* erbium ruthenium germanide (ErRuGe) (Pnma): r2SCAN meta-GGA compression modulus 138 GPa
* Sc5ZrPt4 (P4/mmm): r2SCAN meta-GGA imaginary dielectric function ε2 (interband only) at 0.5 eV 85, imaginary dielectric function ε2 (interband only) at 0.75 eV 41, imaginary dielectric function ε2 (interband only) at 1 eV 37, imaginary dielectric function ε2 (interband only) at 1.25 eV 23, imaginary dielectric function ε2 (interband only) at 1.5 eV 16, imaginary dielectric function ε2 (interband only) at 2 eV 10
* Cd₂SnGeP₄ (I-4): r2SCAN meta-GGA electron band mass 0.10 m0
* CaMgSi₂P₄ (I-4): HSE06 hybrid DFT computed smallest direct band-gap energy Eg,dir 2.01 eV, bandgap calculated with spin–orbit coupling (SOC) 1.94 eV